With r²SCAN, we obtain for AgTaF6 (R-3) a bulk over shear modulus of 2.08, a longitudinal sound speed of 1.87 km/s, a transverse sound speed of 1.01 km/s, a mean sound speed of 1.13 km/s, a Debye temperature of 133 K and a minimum lattice thermal conductivity of 0.34 W/(m K).
With HSE06, we obtain for Na$_2$MoCl$_6$ (R$\bar{3}$) a computed band gap of 1.41 eV.